First-principles data

formula, symmetry, case, method, remark, specific surface energy [J m⁻²]
monoclinic NiP2(001) surface, -, 9.7 Å thin film, DFT-r2SCAN, -, 1.83
CaNi2Si2, I4/mmm, "(100) surface, 3.9 Å film", MACE-MPA-0 (machine-learned potential), -, 1.24
ordered YSc0.5In0.5N2(010) surface, "Cm, No. 8", 6.8 Å thin film, DFT-PBE, -, 1.85
HfTiN(010) surface, "Cmmm, No. 65", 3.7 Å thin film, rev-vdW-DF2, doubtful: it includes the strain energy of another functional's geometry, 2.77
ordered ZnS0.5Se0.5(11-20) surface, "R3m, No. 160", 7.9 Å thin film, DFT-r2SCAN, doubtful: it includes the strain energy of another functional's geometry, 0.45
ordered Zr0.25Hf0.75O2(100) surface, "Cmmm, No. 65", 6.8 Å thin film, r²SCAN+D3(BJ)-ATM, doubtful: it includes the strain energy of another functional's geometry, 1.09
TiS(10-10) surface, "P63/mmc, No. 194", 11.1 Å thin film, DFT-PBE, doubtful: it includes the strain energy of another functional's geometry, 1.13
WAlN2(11-20) surface, "P3m1, No. 156", 4.5 Å thin film, PET-OMat-S (machine-learned potential), -, 1.70
AgCuIn4(100) surface, "I422, No. 97", 13.5 Å thin film, PBE+D3(BJ), doubtful: it includes the strain energy of another functional's geometry, 0.86
tetragonal LaC2(110) surface, -, 13.8 Å thin film, PET-MAD-S 1.6 (machine-learned potential), -, 0.62
tetragonal ZrOS(101) surface, "P4/nmm, No. 129", 9.3 Å thin film, DFT-PBEsol, -, 1.50
NbAs, I41md, "(100) surface, 6.9 Å film", DFT-PBE, -, 2.13
ordered ZnS0.4Se0.4Te0.2(100) surface, "Imm2, No. 44", 4.0 Å thin film, optB88-vdW, doubtful: it includes the strain energy of another functional's geometry, 0.41
ZrTiO4, I41/a, "(001) surface, 10.4 Å film", DFT-PBE, doubtful: it includes the strain energy of another functional's geometry, 0.75
LaLuO3(11-20) surface, "P3m1, No. 156", 7.5 Å thin film, MACE-MPA-0 (machine-learned potential), -, 1.00
RuNiSi2, Pmn21, "(010) surface, 10.9 Å film", DFT (LDA), doubtful: it includes the strain energy of another functional's geometry, 3.22